Calculated properties

[PET-OMat-S (machine-learned potential)] intermetallic MnFe3 (P4/mmm, tetragonal): average volume per atom = 11.2 Å^3/atom
[EAM (force field)] intermetallic PtPdNi2 (C2/m, monoclinic), +2% [100] uniaxial strain: strain energy Es = 3.165 meV per atom, σ_uniaxial (tensile > 0) = 3.888 GPa